crystal, case, theory, remark, result
beta-Si₃N₄ (0001) surface bearing 6.0 NH₂ and 6.0 NH per nm², "etch step (*N)Si(OH)3 + HCOOH(g) → *NH + Si(OCHO)(OH)3(g) (HCOOH breaking the last Si-N back bond; once the site has reacted with 2 H2O), 1.50 nm² supercell", r2SCAN+rVV10, -, zero-point energy contribution to the activation energy from the adsorbed state 0.03 eV; zero-point contribution to the energy of the transition state above the separated reactants 0.08 eV; ZPE correction to the adsorption energy before reaction 0.05 eV; ΔZPE of reaction (separated reactants → separated products) -0.02 eV
m-HfO₂ (space group P21/c) with uncompensated oxygen vacancies at 1.56% of oxygen sites, "epitaxially matched to polar-phase (111) at +2% in-plane biaxial strain, oriented to minimize its own energy, Hf₃₂O₆₃ cell", r2SCAN, not checked against measurements, "mean strain-clamped static permittivity, electronic plus ionic 18.8; static permittivity normal to the film at fixed strain, with its long axis at about 55° to the film's normal, its twofold axis at about 55° to the film's normal and the normal within its obtuse angle 19.7; average high-frequency dielectric constant ε∞ 4.85; smallest principal value of εr^S (static) 15.4; intermediate principal static dielectric constant at constant strain 20.2; largest eigenvalue of the static dielectric tensor at fixed strain 20.8"
clean (111) surface of rhodium, "O atom (bonded to S) of intact adsorbed SO2, at a coverage of 1.01/nm²", r2SCAN+rVV10, -, O–S bond length 1.45 Å; height above the topmost non-hydrogen atom of the adsorbate-free surface 3.0 Å
amorphous InGaZnO4 of low density (5.24 g/cm³), "Zn atom (bonded to 4 O; 3.24 Å from the defect) at an O vacancy holding one H (charge +1; as H on metal; the missing O was bonded to 2 In and 2 Zn; nearest metals In at 2.2 Å, Zn at 2.3 Å, Zn at 3.2 Å, In at 3.3 Å and Ga at 3.5 Å)", HSE06 on r2SCAN geometries, "such values missed their lab check; a learned potential made the glass; includes a lasting rearrangement of the glass; the sign means little, as η is near 1", zinc-67 quadrupolar coupling C_Q -31.6 MHz